Within HSE06 on r2SCAN geometries, an O atom (neighbours Ga at 1.94 Å (which has 4 O), In at 2.10 Å (4 O), In at 2.11 Å (5 O); 3.02 Å from the defect) at an O vacancy (charge +1; the missing O was bonded to 3 In; nearest metals In at 1.8 Å, In at 2.0 Å, In at 2.2 Å, Zn at 3.2 Å and Zn at 3.4 Å) in low-density amorphous InGaZnO₄ (4.75 g/cm³) (remark: a learned potential made the glass; this form is never the stable one in HSE06) is found to have an integrated s spin density within the atom's PAW sphere of 0.008 electrons and a p-orbital spin population in the atom's PAW sphere of 0.061 electrons. Cu on Zr's site in monoclinic ZrO2 in P21/c (charge -3) was studied in DFT (r2SCAN) (remark: such values missed their lab check, which had only other elements), where its defect-induced change in the 3d binding energy of one zirconium atom 4.1 Å from the center of the defect (initial-state model, relative to the perfect crystal) equals -0.80 eV. the aqueous-phase oxidation of Ge(GeH₃)(SiH₃)(OH)-SiH₃ (a model cluster for SiGe) with H₂O₂ at the Ge-Si bond (with 3 extra water molecules treated explicitly, 1 mol L⁻¹ etchant, oxidation via a multistep mechanism) was studied in r2SCAN-D4/SMD//B3LYP-D4 (remark: this method missed its lab check; the change with temperature is unreliable; ωB97M-V's barriers for Ge and SiGe are far above those from measured etch rates), where its per-bond log10 TST rate (rate in s⁻¹) for 1 M etchant at T = 80 °C equals 1.1. Within DFT (r2SCAN), an In atom (bonded to 5 O; to 6 O without the defect; 2.20 Å from the defect) at an O vacancy (charge +2; the missing O was bonded to 3 In; nearest metals In at 2.1 Å, In at 2.2 Å, In at 2.6 Å, In at 2.7 Å and Zn at 3.6 Å) in amorphous multicomponent oxide with In, Ga and Zn cations in a mole ratio of 3:1:2 (remark: such values missed their lab check, which had only other elements; a learned potential made the glass) is found to have a ¹¹⁵In quadrupolar coupling constant C_Q of -325 MHz and an asymmetry parameter of the nuclear quadrupole interaction of 0.56. A vacancy on the arsenic sublattice in zinc-blende AlAs in F4̄3m, #216 (lowest formation energy configuration for each q) was studied in DFT (r2SCAN) (remark: not checked against measurements), where its transition level (+/3+) above E_v equals 0.06 eV, its rate of change with pressure of E_T − E_V for the (+3/+1) level equals -93 meV/GPa and its pressure coefficient of the energy separation from the (+3/+1) level up to the CBM equals 74 meV/GPa. Within r2SCAN+rVV10, a perovskite-type SrTiO₃/SrZrO₃ superlattice with (110) interfaces (alternating slabs 1 and 1 cation planes thick, cell and ions relaxed without stress, sp. gr. P21, pseudocubic axes ordered a ≤ b) (remark: not checked against measurements) is found to have a cell length a of 3.987 Å, a b-axis length of 3.991 Å, a c of 4.070 Å, a volume per formula unit of 64.76 Å³, a mean angle subtended at a shared anion by adjacent octahedral cations of 161.7 ° and a maximum deviation of the cell angles from 90° of 0.1 °. Within r2SCAN + harmonic transition-state theory, regular Al-O bond near the a-HfO₂/a-Al₂O₃ interface (0.3 Å into the amorphous Al2O3 from interface 2, total charge 0, reaction: Al-O + H2O → Al-OH + H-O) (remark: one path at one site in one model; only H's modes are counted; no tunnelling; not checked against measurements) is found to have a k_f,H/k_f,D at 125 °C of 3.8 and a k_f,H/k_f,D at 400 °C of 2.3. AlMe2Cl adsorbed on Ge(100)-(2×1), with one SH and one H on each dimer, and every SH on the same side of the row (coverage 0.78 per nm², intact) was studied in HSE06-D3//r2SCAN+rVV10 (remark: not checked against measurements), where its adsorption energy relative to half a free dimethylaluminum chloride molecule, [AlMe2Cl]2 equals -0.42 eV. Within ωB97M-V with measured sublimation enthalpies and rev-vdW-DF2's formation energy of the solid, the reaction Ru(dmbd)(CO)3(g) + 6 AlH3(N(CH3)3)(g) → RuAl6(s) + dmbd(g) + 6 N(CH3)3(g) + 3 CO(g) + 9 H2(g) (dmbd: 2,3-dimethylbutadiene) (remark: this method missed its lab check) is found to have a ΔH_rxn(298 K) of 0.23 eV. Within optB88-vdW//rev-vdW-DF2, breakdown of CH₃C(C)O already adsorbed on cobalt (0001) into CH₃CO* and adsorbed C (remark: not checked against measurements) is found to have a reaction energy for separately adsorbed reactants and products of 0.38 eV. Within B2GP-PLYP-D3(BJ)//ωB97X-D3(BJ), the gas-phase ion-pair formation e⁻ + SnH3Ph → SnH2Ph⁺ + H⁻ + e⁻ (remark: not checked against measurements) is found to have an E_th (thermochemical, 0 K) of 9.26 eV. a free pair of neutral sulfur and cesium atoms (lowest of the calculated electronic states) was studied in scalar-relativistic r2SCAN, where its HOMO energy at 1.2 Å equals -1.66 eV, its HOMO energy at 1.3 Å equals -2.33 eV, its HOMO energy at 1.4 Å equals -2.31 eV, its HOMO energy at 1.5 Å equals -2.28 eV, its HOMO energy at 1.6 Å equals -2.18 eV and its HOMO energy at 1.8 Å equals -2.62 eV. amorphous indium zinc oxide (In:Zn = 5:1 in atomic ratio) with interstitial oxygen (charge -2, as an oxide ion, with O bonded to In at 2.15 Å, In at 2.24 Å, In at 2.25 Å, In at 2.36 Å) was studied in DFT (r2SCAN) (remark: a learned potential made the glass), where its highest harmonic frequency from a partial Hessian of the defect atoms only equals 521 cm-1 and its Bader effective charge of that O equals -1.30 e. CH₂CH on Mo(321) was studied in rev-vdW-DF2 (remark: some starts fell apart, so it may be short-lived), where its q_Bader(ads) equals -1.12 e, its change in work function due to adsorption of one adsorbate per 1.11 nm² equals -0.13 eV and its highest-frequency harmonic mode of the adsorbate equals 2713 cm-1. polar orthorhombic (Pca21) ZrO2 with Ce on 6.25% of the cation sites ((111) film at -1% biaxial strain, one quasi-random Zr30Ce2O64 cell, uniform polarization reversal with oxygen crossing the cation planes, through Pbcm) was studied in HSE06 on r2SCAN+rVV10 geometries (remark: not checked against measurements), where its polarization reversal barrier equals 158.2 meV per formula unit. Within DFT (r2SCAN), a MgO(211) slab in Fm3̄m, #225 (15.4 Å thick slab, stepped cleavage, 5.93 × 7.27 Å surface cell, O atom 1.41 Å below the topmost atom) is found to have a Bader charge of -1.64 e and a minimum O-Mg distance of 1.9 Å. Within DFT (r2SCAN), a Ga atom (with a share of the trapped electrons; neighbours O at 1.88, 1.89 and 1.90 Å; nearest metal Ga at 2.56 Å; 1.6 Å from the defect) at an O vacancy (charge 0; the missing O was bonded to 2 Ga and 1 Zn; nearest metals Ga at 1.6 Å, Ga at 1.6 Å, Zn at 2.9 Å, Zn at 3.4 Å and Zn at 3.4 Å) in amorphous gallium zinc oxide with an atomic Ga:Zn ratio of 1:2 (remark: not checked against measurements; a learned potential made the glass; includes a lasting rearrangement of the glass; with the core hole its sign may differ) is found to have an initial-state gallium 1s core-electron binding energy minus its mean value in the film without defects of 0.27 eV and a Ga 1s binding energy shift in the initial-state approximation, relative to the same atom without the defect of -0.06 eV. Within HSE06+rVV10 on r2SCAN+rVV10 geometries, free-standing monolayer 1H-MoS2 with two S vacancies, one in each face and as close as they can be, at 6% biaxial tension (periodic sheet model, 79 atoms per supercell) is found to have a HOMO energy relative to the vacuum level of -6.10 eV and an E_LUMO − E_vac of -5.48 eV. the reaction Ni(Me-amd)2(g) + 2/3 Si3H8(g) → NiSi2(s) + 2 CH3NC(CH3)NCH2(g) + 11/3 H2(g) (Me-amd: N,N'-dimethylacetamidinate) was studied in CCSD(T) with measured sublimation enthalpies and rev-vdW-DF2's formation energy of the solid, where its ΔH_rxn(298 K) equals 0.06 eV. Within harmonic transition-state theory on optB88-vdW//rev-vdW-DF2, splitting of chemisorbed CNH₂ into adsorbed CNH and a hydrogen adatom on Al-terminated Al₃Ti(110) (remark: the same calculation in rev-vdW-DF2 missed its lab check on barriers) is found to have a log10(k_1/s⁻¹), forward step, T = 200 °C of 2.4, a log10(k_1/s⁻¹), forward step, T = 300 °C of 4.3, a log10(k_1/s⁻¹), forward step, T = 400 °C of 5.7 and a log10 of the reverse rate constant in s⁻¹ at 300 °C, per site at unit coverages of 4.0. Within rev-vdW-DF2, the reaction O2* → 2 O* on Al/Rh-terminated RhAl(110) (remark: it probably has a faster way to split) is found to have a d_TS(O–O) of the breaking bond of 1.67 Å, a magnitude of the TS imaginary frequency with the slab atoms held fixed of 374 cm-1, a net Bader charge of the adsorbate at the transition state of -1.54 e and an E_ZPE(TS) − E_ZPE(IS) of -0.02 eV. gaseous SiMe2F (name: fluorodimethylsilicon) was studied in ωB97M-V//ωB97X-D3(BJ), where its Si 3p character of the excess-electron orbital in the relaxed anion equals 51 %, its Si 3s character of the excess-electron orbital in the relaxed anion equals 23 %, its C 2p character of the excess-electron orbital in the relaxed anion equals 7 %, its H 1s character of the excess-electron orbital in the relaxed anion equals 7 %, its F 2p character of the excess-electron orbital in the relaxed anion equals 5 % and its fraction of the relaxed anion's excess-electron orbital outside the occupied free-atom shells equals 5 %. *CHNH → *CH + *NH on the Al-terminated (100) facet of RuAl was studied in r2SCAN+rVV10//rev-vdW-DF2 (remark: not checked against measurements), where its reaction energy for separately adsorbed reactants and products equals 0.40 eV. Within B3LYP-D4/C-PCM with 12 explicit outer waters, the aqueous [Au(C₂O₄)(OH)]²⁻ ion (linear, singlet, ligand bound by 1 carboxyl O; ligand, in any protonation state: oxalate) is found to have a d_av(Au–O_carboxyl) of 2.056 Å, a mean Au–OH bond distance of 2.016 Å, a number of solute–outer water hydrogen bonds with the solute as donor of 1 and a number of H-bonds accepted by the solute from the outer waters of 7.